DFT-r2SCAN run on Ta2Ge (#62) finished: incompressibility = 209 GPa
r2SCAN+rVV10 run on zirconium(IV) selenide (#166) finished: formation energy from the elements = -1.6 eV atom⁻¹
r2SCAN's bands fitted to HSE06's (with spin-orbit coupling) run on ordered Mg0.5Cd0.5Sb2 (#20) finished: E_g used (HSE06+SOC) = 0.37 eV
DFT-r2SCAN run on Ta9Os8AuSn3Sb6 (P31m) finished: calculated energy band gap = 0.8 eV
DFT-r2SCAN run on TaNb6Al (R-3m) finished: electrical resistivity due to phonon scattering at 300 K in the direction of highest conductivity, calculated with r²SCAN = 39.28 μΩ·cm, ratio of the largest to the smallest principal resistivity calculated with r2SCAN = 1.04, electrical resistivity due to phonon scattering at 77 K, calculated with Ziman's formula and the r2SCAN functional = 6.68 μΩ·cm, temperature coefficient of the phonon-limited resistivity at 300 K in r2SCAN = 0.357 % per K, Drude relaxation time at 300 K (r2SCAN) = 4.3 fs, plasma energy ħω_p (r2SCAN) = 5.38 eV
r2SCAN+rVV10 run on TlBiTeSe (#160), temperature: 300 finished: lattice thermal conductivity along [001] at 300 K obtained by solving the BTE with r2SCAN force constants = 0.83 W/mK
DFT-r2SCAN run on BaTi2Ge2Te3 (Cmcm) finished: net magnetization = 0.0 μB per atom
anisotropic Eliashberg theory in r2SCAN run on V4C3 (#65), spin-orbit: if heavy finished: T_c (anisotropic Eliashberg, r2SCAN, any SOC correction included) = 3.1 K
DFT-r2SCAN run on Ti9Ge5Si2 (I-42m), spin-orbit: if heavy finished: ρ_ph(300 K) along the best-conducting direction (r2SCAN, SOC-corrected where applicable) = 30.04 μΩ·cm, ρ_max/ρ_min over directions (r2SCAN, SOC-corrected where applicable) = 4.54, phonon contribution to the resistivity at 77 K from Ziman's formula with the r2SCAN functional and any spin-orbit coupling (SOC) correction = 7.32 μΩ·cm, (1/ρ)(dρ/dT) of the phonon-limited resistivity at 300 K in r2SCAN with any SOC correction = 0.384 % per K, electron Drude lifetime τ_D at T = 300 K from r2SCAN, with spin–orbit correction if any = 20.4 fs, bare plasma frequency from the r2SCAN functional, after any correction for spin-orbit effects = 1.96 eV
Boltzmann equation in the hybrid HSE06 run on CuAu-ordered Ga0.5Al0.5N (#115), temperature: 300 finished: directionally averaged HSE06 κ_L at 300 K = 149.0 W/mK, lattice thermal conductivity along the least conductive direction at 300 K (BTE, HSE06) = 122.83 W/mK, lattice thermal conductivity anisotropy ratio κ_max/κ_min at 300 K (BTE, HSE06) = 1.32, average phonon linewidth-to-frequency ratio at 300 K from the Boltzmann transport equation with HSE06 = 0.33 %, off-diagonal share of the lattice thermal conductivity at 300 K in an HSE06 BTE calculation = 0.04 %
r2SCAN+rVV10 run on K3Cu5Se5 (#63) finished: lowest principal plasma energy = 0.05 eV, ω_p,mid/ω_p,max (principal values) = 0.96, total solar absorptance of a smooth, flat surface = 62 %, light transmittance τ_v of a layer of thickness 10 nm under daylight illumination = 96 %, localised surface plasmon Q factor (−ε_1/ε_2) for 633 nm light = 0.00, R(633 nm) = 11 %
G0W0 with spin-orbit coupling run on TlGeTe2 (P21/c) finished: calculated energy band gap = 1.1 eV
DFT-HSE06 run on TlPbZrTaO6 (#40) finished: calculated energy band gap = 3.0 eV
DFT-r2SCAN run on CoRhAl6 (#157) finished: net magnetization = 0.0 μB per atom
DFT-r2SCAN run on (100) CaTe2 surface (#205) finished: ionization potential = 5.4 eV
DFT-HSE06 run on wurtzite zinc monosulfide finished: calculated energy band gap = 3.4 eV; vs expt.: band gap = 3.91 eV (2H, 2 K, gap at Gamma)